Calculated properties

formula & symmetry & theory & net magnetic moment μ [μB/atom] & experimental value \\
\hline
BiFeO3 & P4mm & PBEsol+SOC & 0.00 & BiFeO3 (perovskite): saturation moment per atom 0.01 μB (in a saturating field, 5 K, weak ferromagnetism of canted antiferromagnet, epitaxial film, SQUID magnetometry) \\